initially bare α-quartz SiO2(0001), closed by siloxane bridges, then modified (added HCl: 7.0 per nm²), recoil ejection of H from the surface, kick along the outward normal to the H atom and not to its ligands, which has 1 H-Cl bond to the surface or its ligands and lies 0.05 Å below the highest atom, 1.44 nm² cell at 0 K, one trajectory after a recoil of 6.211 eV
functional: r2SCAN molecular dynamics
outgoing angle θ_out measured from the normal as the H gets clear of the surface: 64 deg
lateral translational energy of H upon detachment from the surface: 1.28 eV
total kinetic energy of the slab atoms at the moment the H comes clear: 0.15 eV
largest substrate-atom displacement u_max at the instant the emitted H gets clear: 0.10 Å

fluorinated monoclinic HfO2(-111), with 18.3 F per nm², then modified (O replaced by 2 F: 2.3 per nm²), recoil ejection of HfF from the surface, kick along the outward normal to the group HfF as a whole, which has 4 Hf-F and 1 Hf-O bonds to the surface and whose Hf lies 2.01 Å below the highest atom, 1.31 nm² cell at 0 K, one trajectory after a recoil of 11.92 eV
functional: r2SCAN molecular dynamics
outgoing polar angle θ_out of HfF3 at the point of escape: 17 deg
lateral kinetic energy of HfF3 as it clears the surface: 0.11 eV
rotation-vibration kinetic energy of the HfF3 fragment as it breaks free of the surface: 0.24 eV
slab kinetic energy as HfF3 clears the surface: 1.32 eV
maximum substrate atom displacement at the moment of HfF3 escape: 1.21 Å

bare (110) surface of rutile GeO2, recoil ejection of Ge from the surface, T = 0 K, cell area A = 1.07 nm², E_recoil = 9.053 eV, outward and ⊥ surface, Ge bound to 6 substrate O atoms, height −1.09 Å relative to the topmost atom, single trajectory
functional: r2SCAN molecular dynamics
remark: may be off, as the trajectory didn't conserve energy well
outgoing polar angle θ_out of GeO2 at the point of escape: 0 deg
lateral kinetic energy of GeO2 as it clears the surface: 0.00 eV
rotation-vibration kinetic energy of the GeO2 fragment as it breaks free of the surface: 0.20 eV
slab kinetic energy as GeO2 clears the surface: 0.88 eV
maximum substrate atom displacement at the moment of GeO2 escape: 0.27 Å

initially adsorbate-free Al(111) slab with O added at an areal density of 7.3 nm⁻², recoil ejection of AlO from the surface, outward normal recoil on the AlO moiety as a whole, bridging ligands shared with neighbours included, surface coordination 8 Al-Al/1 Al-O/2 O-Al, Al 0.70 Å down from the highest atom, 0.83 nm² surface cell, 0 K, 11.66 eV, one trajectory
functional: r2SCAN molecular dynamics
outgoing polar angle θ_out of Al2O at the point of escape: 42 deg
lateral kinetic energy of Al2O as it clears the surface: 0.34 eV
rotation-vibration kinetic energy of the Al2O fragment as it breaks free of the surface: 1.99 eV
slab kinetic energy as Al2O clears the surface: 0.94 eV
maximum substrate atom displacement at the moment of Al2O escape: 1.00 Å

reconstructed amorphous InGaZnO4 with OH, recoil ejection of Zn from the surface, T = 0 K, cell area A = 1.16 nm², E_recoil = 14.99 eV, outward and ⊥ surface, Zn bound to 4 substrate O atoms, height −1.66 Å relative to the topmost atom, single trajectory
functional: r2SCAN molecular dynamics
remark: a learned potential made the glass
outgoing polar angle θ_out of ZnO(OH) at the point of escape: 29 deg
lateral kinetic energy of ZnO(OH) as it clears the surface: 0.45 eV
rotation-vibration kinetic energy of the ZnO(OH) fragment as it breaks free of the surface: 2.27 eV
slab kinetic energy as ZnO(OH) clears the surface: 1.89 eV
maximum substrate atom displacement at the moment of ZnO(OH) escape: 2.17 Å